formula & system & theory & maximum atomic displacement in the host lattice [Å] \\
\hline
skutterudite cobalt triarsenide & $\mathrm{Co_{i}}^{0}$ defect, 32-atom cell & DFT (PBE) & 0.340 \\